DFT results

* HfMnO$_{6}$Sr$_{2}$ in P4/mmm: r2SCAN+U heat of formation -3.08 eV per atom